DFT results

Y2C (Fd-3m), (001) surface, 7.7 Å film; MACE-MPA-0 (machine-learned potential); surface energy γ: 0.87 J m-2
tetragonal Zr-Mn-Rh compound Zr2MnRh (P4/mmm), (110) face, slab thickness = 4.5 Å; DFT (r2SCAN) (remark: doubtful: a missing or small moment may come from starting with too little spin, or none); surface energy γ: 2.00 J m-2